compound	symmetry	system	method	remark	highest Γ-point phonon frequency [1/cm]
TaAsO5	P4/nmm	-3.6% [110] uniaxial strain, lateral dimensions fixed	GGA-PBEsol	without LO-TO splitting	1029
Ba4GeP	P4/mmm	+1.8% [110]/[001] shear strain	HSE06	without LO-TO splitting	184